{"compound": "PdPtGeSi", "space_group": "Pmc21", "system": "1 + 1 superlattice", "method": "MACE-MPA-0 (machine-learned potential)", "formation energy per atom [eV per atom]": -0.52}
{"compound": "LaYH2O4", "space_group": "No. 6", "system": "periodic 1/1 multilayer", "method": "PBEsol", "formation energy per atom [eV per atom]": -2.69}
{"compound": "MoO3", "space_group": "No. 221", "method": "PBE", "formation energy per atom [eV per atom]": -1.89, "experiment": "MoO3 (molybdite, Pnma): formation enthalpy -745.2 kJ/mol (298 K)"}
{"compound": "Pt3PdGe4", "space_group": "No. 6", "method": "PBE", "remark": "doubtful: it includes the strain energy of another functional's geometry", "formation energy per atom [eV per atom]": -0.47}
{"compound": "MoGeSi", "space_group": "No. 107", "method": "SevenNet-l3i5 (machine-learned potential)", "formation energy per atom [eV per atom]": -0.30}
{"compound": "CsLaHf2O6", "space_group": "No. 38", "method": "MACE-MPA-0+D3(BJ) (machine-learned potential)", "formation energy per atom [eV per atom]": -3.46}
{"compound": "ScInGa2O6", "space_group": "No. 164", "system": "periodic 1/1 multilayer", "method": "LDA", "formation energy per atom [eV per atom]": -2.60}
{"compound": "MnFe2Ni", "space_group": "No. 47", "method": "vdW-DF-cx", "formation energy per atom [eV per atom]": 0.10}
{"compound": "MnFeCo2Pt2Ni2", "space_group": "No. 123", "system": "periodic 2/2 multilayer", "method": "PBE", "formation energy per atom [eV per atom]": -0.11}
{"compound": "Ga6As4BiSb", "space_group": "No. 31", "system": "periodic 2/2 multilayer", "method": "r2SCAN+D3(BJ)", "remark": "doubtful: it includes the strain energy of another functional's geometry", "formation energy per atom [eV per atom]": -0.27}
{"compound": "RbLaHf2O6", "space_group": "Amm2", "method": "PBE", "formation energy per atom [eV per atom]": -3.29}
{"compound": "Ba2TaSnO6", "space_group": "P4/mmm", "system": "1 + 1 superlattice", "method": "PBEsol", "formation energy per atom [eV per atom]": -2.65}
{"compound": "Sn2S3Te", "space_group": "C2", "method": "PET-OMAD-S (machine-learned potential)", "formation energy per atom [eV per atom]": -0.25}
{"compound": "Pb2CGe", "space_group": "No. 186", "method": "LDA", "formation energy per atom [eV per atom]": 1.08}
{"compound": "MgHg2Se3", "space_group": "No. 5", "method": "PBEsol", "formation energy per atom [eV per atom]": -0.49}
{"compound": "LaPt2AlSi", "space_group": "No. 129", "method": "PBE", "formation energy per atom [eV per atom]": -1.10}
{"compound": "Nb2GaC MAX phase", "method": "PET-OMat-S (machine-learned potential)", "formation energy per atom [eV per atom]": -0.55}
{"compound": "TaNbMo2S8", "space_group": "No. 6", "system": "periodic 2/2 multilayer", "method": "LDA", "remark": "doubtful: it includes the strain energy of another functional's geometry", "formation energy per atom [eV per atom]": -1.25}
{"compound": "InAlSb2", "space_group": "No. 160", "method": "r2SCAN", "formation energy per atom [eV per atom]": -0.23}
{"compound": "Rb2KAuO", "space_group": "P4/mmm", "method": "PBEsol", "formation energy per atom [eV per atom]": -0.65}
{"compound": "TaNbW2C2N2", "space_group": "Pmm2", "system": "3 + 3 superlattice", "method": "PET-OMAD-S (machine-learned potential)", "formation energy per atom [eV per atom]": -0.75}
{"compound": "CsSnICl2", "space_group": "No. 123", "method": "PET-MAD-S 1.6 (machine-learned potential)", "formation energy per atom [eV per atom]": -1.49}
{"compound": "PdIr", "space_group": "No. 187", "system": "periodic 3/3 multilayer", "method": "MS2", "remark": "doubtful: it includes the strain energy of another functional's geometry", "formation energy per atom [eV per atom]": 0.12}
{"compound": "SnGeS3Se", "space_group": "No. 156", "system": "periodic 2/2 multilayer", "method": "r2SCAN+D3(BJ)", "remark": "doubtful: it includes the strain energy of another functional's geometry", "formation energy per atom [eV per atom]": -0.38}